Simulation summary

According to vdW-DF-cx, ScCo2C (P6222) has a density of states within about 0.4 eV of the Fermi energy of 0.878 states/eV per atom.